With r2SCAN+rVV10, we obtain for P-3m1 Mg3Sb2(0001) on C2/m As2Te3(001) a work per unit area to separate the interface into two free surfaces of 0.56 J/m^2, a shortest distance across the interface of 2.83 angstrom and a dipole-induced potential shift at the interface of -1.02 eV. With r2SCAN+rVV10, we obtain for VN(100) (Fm-3m)/SnO(001) (P4/nmm) (remark: this method failed a lab check: work of separation) a work per unit area to separate the interface into two free surfaces of 0.39 J/m^2. Calculations on LaBr3(11-20) (P63/m)/Ca4As2O(001) (I4/mmm) with r2SCAN+rVV10 yield a work per unit area to separate the interface into two free surfaces of 0.25 J/m^2, a shortest distance across the interface of 3.11 angstrom and a dipole-induced potential shift at the interface of 0.38 eV. Calculations on B6As(10-11) (R-3m)/AlInAs2(112) (P-4m2) [zincblende (110)] with r2SCAN+rVV10 yield a work per unit area to separate the interface into two free surfaces of 2.00 J/m^2, a shortest distance across the interface of 2.13 angstrom and a dipole-induced potential shift at the interface of 0.88 eV.